Computed values

RhSn2 (Fm-3m), (111) surface, 10.9 Å film / DFT-HSE06 / density of states N(E) averaged over approximately EF ± 0.2 eV 0.463 states/eV per atom
SrCa3Ge2 (Pmc21), (010) surface, 9.0 Å film / HSE12s / ionisation energy 2.45 eV
Y2IrPd3Ga4 (P-4m2), Pt substituting for Ir, 1 in 4 / DFT-PBEsol / substitution energy E_sub -0.61 eV
Ni2VPO7 (Cm), neutral vanadium antisite on the Ni site, pure-element reservoirs, 33-atom supercell / DFT-r2SCAN / energy of formation -3.06 eV
Ba2Ir2BGe2 (C2/m), (010) surface, 10.7 Å film / DFT-PBEsol / density of states N(E) averaged over approximately EF ± 0.2 eV 0.486 states/eV per atom
TaNb2Si2Ge4 (P1) / DFT-r2SCAN / mass per unit volume 8.454 g cm⁻³ / mean distance to the closest neighbouring atom 2.619 Å / cell parameter a 4.909 Å / unit cell dimension b 4.916 Å / unit-cell edge length c 6.701 Å / average distance between Ge and its 10 nearest neighbours 2.762 Å
CaZn2Bi2 (P-3m1), (10-11) surface, 7.0 Å thick / r²SCAN+SOC / calculated electronic band gap 0.00 eV
Y3Cu4Si2 (C2/m) / r²SCAN+SOC / formation energy -0.56 eV/atom
ScTaO4 (Pmn21), (100) surface, 3.9 Å film / r²SCAN+rVV10 / ionisation energy 7.93 eV
Ir2Co2NiAl5 (P2/m), (1 1 0) surface, 10.6 Å thick / DFT-PBEsol / density of states N(E) averaged over approximately EF ± 0.2 eV 0.559 states/eV per atom
Y2IrNi3As4 (P-4m2), As-site Pb (site 1 of 3), 1-in-16 replacement / SCAN+rVV10 (remark: doubtful: it includes the strain energy of another functional's geometry) / substitution energy E_sub 1.98 eV
HfZrTa2Se8 (Cm), Se-site Sb (site 6 of 8), 1-in-16 replacement / DFT-HSE06 (remark: doubtful: it includes the strain energy of another functional's geometry) / substitution energy E_sub 1.80 eV